[LAK on r2SCAN geometries] gallium zinc oxide (amorphous, 1 Ga per 1 Zn), Zn atom (bonded to 4 O at 1.91 to 2.01 Å), defect-free quenched configuration #6 (remark: such values missed their lab check; a learned potential made the glass): ⁶⁷Zn quadrupole coupling C_Q (eQV_zz/h) = 18.9 MHz
[r2SCAN with semicore states] a-InGaZnO (In:Ga:Zn = 1:3:6), Zn atom (bonded to 4 O at 1.94 to 2.10 Å), defect-free quenched configuration #7 (remark: such values missed their lab check; a learned potential made the glass): ⁶⁷Zn quadrupole coupling C_Q (eQV_zz/h) = 25.3 MHz
[HSE06 on r2SCAN geometries] amorphous In-Ga-Zn oxide (In:Ga:Zn = 2:1:1), Zn atom (bonded to 4 O; to 5 O without the defect; 2.57 Å from the defect) at an O vacancy with one H 3.1 Å away (charge -1; as H on metal; the missing O was bonded to 1 Ga and 2 Zn; the metals nearest to the vacant site are Zn at 1.6 Å, Ga at 1.6 Å, Zn at 2.2 Å, Zn at 2.6 Å and In at 3.3 Å) (remark: such values missed their lab check; a learned potential made the glass; the structure isn't a minimum in HSE06; it may ionize in a larger cell; metals trap two of the electrons, and in HSE06 such forms are almost never as stable as charge +1): ⁶⁷Zn quadrupole coupling C_Q (eQV_zz/h) = -20.8 MHz
[LAK on r2SCAN geometries] a-InGaZnO (In:Ga:Zn = 1:3:2), Zn atom (bonded to 4 O; 3.23 Å from the defect) at an O vacancy (charge 0; the missing O was bonded to 2 In and 2 Zn; nearest metals Zn at 1.4 Å, In at 1.8 Å, Zn at 2.3 Å, In at 3.1 Å and Zn at 3.2 Å) (remark: such values missed their lab check; a learned potential made the glass): ⁶⁷Zn quadrupole coupling C_Q (eQV_zz/h) = 16.3 MHz
[LAK on r2SCAN geometries] amorphous In-Zn oxide (In:Zn = 1:5), Zn atom (bonded to 4 O; 3.41 Å from the defect) at an O vacancy (charge +2; the missing O was bonded to 1 In and 3 Zn; nearest metals Zn at 2.4 Å, Zn at 2.5 Å, Zn at 2.7 Å, Zn at 3.1 Å and In at 3.1 Å) (remark: such values missed their lab check; a learned potential made the glass; includes a lasting rearrangement of the glass): ⁶⁷Zn quadrupole coupling C_Q (eQV_zz/h) = 16.0 MHz
[LAK on r2SCAN geometries] a-InGaZnO (In:Ga:Zn = 2:1:2), Zn atom (bonded to 4 O; 3.55 Å from the defect) at an O vacancy holding two H (charge +2; as one H on metal and a hydroxyl; the missing O was bonded to 3 In and 1 Zn; nearest metals Zn at 1.9 Å, In at 2.1 Å, In at 2.2 Å, Ga at 3.7 Å and In at 3.8 Å) (remark: such values missed their lab check; a learned potential made the glass; the sign means little, as η is near 1): ⁶⁷Zn quadrupole coupling C_Q (eQV_zz/h) = 19.1 MHz
[HSE06 on r2SCAN geometries] a-InGaZnO (In:Ga:Zn = 1:1:2), Zn atom (bonded to 4 O; 2.25 Å from the defect) at an O vacancy holding two H (charge +2; as one H on metal and a hydroxyl; the missing O was bonded to 2 In and 2 Zn; nearest metals Zn at 1.9 Å, In at 2.2 Å, In at 2.5 Å, Zn at 2.6 Å and Ga at 3.3 Å) (remark: such values missed their lab check; a learned potential made the glass): ⁶⁷Zn quadrupole coupling C_Q (eQV_zz/h) = 22.0 MHz
[LAK on r2SCAN geometries] gallium zinc oxide (amorphous, 1 Ga per 5 Zn), Zn atom (bonded to 4 O; 3.03 Å from the defect) at interstitial H (charge +1; as a hydroxyl; nearest metals Zn at 2.5 Å, Zn at 2.5 Å, Zn at 2.6 Å, Zn at 2.8 Å and Zn at 2.9 Å) (remark: such values missed their lab check; a learned potential made the glass; includes a lasting rearrangement of the glass): ⁶⁷Zn quadrupole coupling C_Q (eQV_zz/h) = 27.7 MHz
[HSE06 on r2SCAN geometries] indium zinc oxide (amorphous, 1 In per 3 Zn), Zn atom (bonded to 4 O and 1 H; to 4 O without the defect; 1.74 Å from the defect) at an O vacancy with one H 2.2 Å away (charge -1; as H on metal; the missing O was bonded to 1 In and 3 Zn; the metals nearest to the vacant site are Zn at 1.6 Å, In at 1.9 Å, Zn at 2.1 Å, Zn at 2.2 Å and Zn at 3.2 Å) (remark: such values missed their lab check; a learned potential made the glass; the structure isn't a minimum in HSE06; it may ionize in a larger cell; metals trap two of the electrons, and in HSE06 such forms are almost never as stable as charge +1): ⁶⁷Zn quadrupole coupling C_Q (eQV_zz/h) = 16.4 MHz
[r2SCAN meta-GGA] amorphous InGaZnO4, Zn atom (bonded to 4 O; 3.88 Å from the defect) at an O vacancy holding one H (charge -1; as H on metal; the missing O was bonded to 1 Ga and 3 Zn; nearest metals Zn at 1.6 Å, Zn at 1.8 Å, Ga at 1.9 Å, Zn at 2.0 Å and In at 3.4 Å) (remark: such values missed their lab check; a learned potential made the glass; metals trap two of the electrons, and in HSE06 such forms are almost never as stable as charge +1): ⁶⁷Zn quadrupole coupling C_Q (eQV_zz/h) = 15.2 MHz, η_Q = 0.70
[HSE06 on r2SCAN geometries] amorphous In-Ga-Zn oxide (In:Ga:Zn = 1:4:1), Zn atom (bonded to 4 O; 2.76 Å from the defect) at an O vacancy (charge 0; the missing O was bonded to 3 Ga; nearest metals Ga at 2.2 Å, Ga at 2.3 Å, Ga at 2.3 Å, Zn at 2.8 Å and Ga at 3.1 Å) (remark: such values missed their lab check; a learned potential made the glass; includes a lasting rearrangement of the glass): ⁶⁷Zn quadrupole coupling C_Q (eQV_zz/h) = 21.2 MHz
[r2SCAN meta-GGA] a-InGaZnO (In:Ga:Zn = 3:1:2), Zn atom (bonded to 4 O; 3.98 Å from the defect) at an O vacancy (charge 0; the missing O was bonded to 4 In; nearest metals In at 2.0 Å, In at 2.1 Å, In at 2.2 Å, In at 2.6 Å and Ga at 3.5 Å) (remark: such values missed their lab check; a learned potential made the glass; includes a lasting rearrangement of the glass): ⁶⁷Zn quadrupole coupling C_Q (eQV_zz/h) = -17.3 MHz, η_Q = 0.58
[LAK on r2SCAN geometries] a-InGaZnO (In:Ga:Zn = 2:1:3), Zn atom (bonded to 4 O; 2.92 Å from the defect) at an O vacancy with two H 3.6 and 3.9 Å away (charge +2; as one H on metal and a hydroxyl; the missing O was bonded to 1 In and 3 Zn; the metals nearest to the vacant site are Zn at 1.7 Å, Zn at 2.2 Å, Zn at 2.2 Å, In at 2.5 Å and Zn at 3.0 Å) (remark: such values missed their lab check; a learned potential made the glass): ⁶⁷Zn quadrupole coupling C_Q (eQV_zz/h) = -18.1 MHz
[LAK on r2SCAN geometries] gallium zinc oxide (amorphous, 5 Ga per 1 Zn), Zn atom (bonded to 4 O; to 5 O without the defect; 2.11 Å from the defect) at an O vacancy (charge +2; the missing O was bonded to 2 Ga and 1 Zn; nearest metals Zn at 2.1 Å, Ga at 2.4 Å, Ga at 2.6 Å, Ga at 2.9 Å and Ga at 3.2 Å) (remark: such values missed their lab check; a learned potential made the glass): ⁶⁷Zn quadrupole coupling C_Q (eQV_zz/h) = 25.9 MHz
[LAK on r2SCAN geometries] a-InGaZnO (In:Ga:Zn = 4:1:1), Zn atom (bonded to 4 O at 1.90 to 2.06 Å), defect-free quenched configuration #5 (remark: such values missed their lab check; a learned potential made the glass): ⁶⁷Zn quadrupole coupling C_Q (eQV_zz/h) = -22.8 MHz
[r2SCAN with semicore states] a-InGaZnO (In:Ga:Zn = 5:1:3), Zn atom (bonded to 4 O at 1.94 to 2.06 Å), defect-free quenched configuration #6 (remark: such values missed their lab check; a learned potential made the glass): ⁶⁷Zn quadrupole coupling C_Q (eQV_zz/h) = 19.6 MHz